- Bi2InSbS6 (Cm), sheet, 2 layers: PBE+D3(BJ) mean NN distance 2.567 Å, height difference Δz between the highest and lowest atoms 15.72 Å, mean interlayer spacing ⟨d⟩ 8.844 Å
- AlGa2Ta, (100)-cut slab, thickness of about 8 Å, with substitution of the outermost Al by Tl: PBEsol mean NN distance 2.721 Å, height difference Δz between the highest and lowest atoms 6.650 Å, nearest-neighbor distance between a substituted site and the rest of the film 2.967 Å
- TiHfGe2Si2 (C2), (1 0 0) surface, 6.6 Å thick film: PBE mean NN distance 2.603 Å, distance between the top and bottom atomic planes of the slab 4.751 Å, minimum interatomic distance 2.528 Å
- Co2AlSi2 (P-3m1), (11-20) surface, 3.9 Å film: PBEsol mean NN distance 2.304 Å, distance between the top and bottom atomic planes of the slab 2.273 Å, minimum interatomic distance 2.274 Å
- SnHfO4 (P2/c), (0 0 1) surface, 7.9 Å thick film: PBE mean NN distance 2.065 Å, distance between the top and bottom atomic planes of the slab 6.267 Å, minimum interatomic distance 2.060 Å
- SnPb2Se2Te (I4/mmm), (1 1 0) surface, 12.2 Å thick film: LDA mean NN distance 2.865 Å, distance between the top and bottom atomic planes of the slab 9.480 Å, minimum interatomic distance 2.811 Å
- W3MoSi8 (Cmmm), (010) surface, 11.8 Å film: PBE mean NN distance 2.571 Å, distance between the top and bottom atomic planes of the slab 10.34 Å, minimum interatomic distance 2.525 Å
- GaAl2In3Se3Te3, 2D form: PBEsol mean NN distance 2.610 Å, height difference Δz between the highest and lowest atoms 5.222 Å, unit-cell parameter a 6.922 Å, mean separation ⟨d⟩ between gallium and its 4 closest neighbors 2.591 Å, mean separation ⟨d⟩ between aluminum and its 4 closest neighbors 2.546 Å